ruthenium monoaluminide (RuAl) [Pm-3m], in shear on (110) along [001], other stresses relaxed by r2SCAN (remark: run without spin, though a magnetic state lies lower at the highest stress; past the first instability in r2SCAN) -> normal strain εn across the shear plane at γ = 21% 4.9 %, normal strain εn across the shear plane at γ = 24.5% 6.2 %, normal strain εn across the shear plane at γ = 28% 7.4 %
gallium monoarsenide (GaAs) [F-43m], ordered substitutional alloy with C occupying 1/8 of the Ga sites, neutral Ga7CAs8 cell of symmetry F-43m, in shear on (111) along [11-2], other stresses relaxed by r2SCAN -> normal strain εn across the shear plane at γ = 1.4% 0.0 %, normal strain εn across the shear plane at γ = 3.5% 0.0 %, normal strain εn across the shear plane at γ = 7% 0.1 %, normal strain εn across the shear plane at γ = 10.5% 0.2 %, normal strain εn across the shear plane at γ = 14% 0.3 %, normal strain εn across the shear plane at γ = 17.5% 0.3 %
trisilicon tetranitride (Si3N4) [P63/m], β-Si3N4-type structure, in shear on (10-10) along [-12-10], other stresses relaxed by r2SCAN -> normal strain εn across the shear plane at γ = 21% -0.2 %, normal strain εn across the shear plane at γ = 24.5% -0.2 %, normal strain εn across the shear plane at γ = 26.2% -0.1 %, normal strain εn across the shear plane at γ = 26.7% 0.0 %
gold (Au) [Fm-3m], in shear on (110) along [1-10], other stresses relaxed by r2SCAN -> normal strain εn across the shear plane at γ = 17.5% -3.1 %, normal strain εn across the shear plane at γ = 21% -4.2 %, normal strain εn across the shear plane at γ = 24.5% -5.3 %